DFT results

Crystal, Case, Theory, Remark, Result
methylated amorphous SiO2 with 2.8 Si-CH3/nm² and 1.4 OH/nm² (model of SiOCH), "(dimethylamino)trimethylsilane adsorbed, 1.45 nm² supercell", r2SCAN+rVV10, one patch of a glass that a learned potential made; the slab may have a lower form, "change in the cell's dipole moment on adsorption (positive if its positive end points outward) 0.42 e Å; zero-point correction to the adsorption energy 0.05 eV; harmonic entropy of adsorption (250 °C, 1 bar) -193 J/(mol K)"
Cu(111) (clean surface), "Co(CO)3(NO) adsorbed, 0.88 nm² supercell", r2SCAN+rVV10, -, "change in the cell's dipole moment on adsorption (positive if its positive end points outward) -0.14 e Å; change in work function on adsorption 0.31 eV; zero-point correction to the adsorption energy -0.05 eV; harmonic entropy of adsorption (250 °C, 1 bar) -194 J/(mol K)"